Calculations on a neutral B vacancy (V(B)) in BaAg2BSe4 in I-42m (32 atoms per supercell, pure elements as reference) with PET-OMAD-S (machine-learned potential) yield a defect formation enthalpy ΔHf of 1.84 eV.
With r²SCAN, we obtain for a neutral La vacancy in La6YSe8 in I4/mmm (30-atom cell) an average nearest-neighbor outward relaxation at the defect site of 0.000 Å and a maximum displacement of a host atom from its unrelaxed position of 0.042 Å.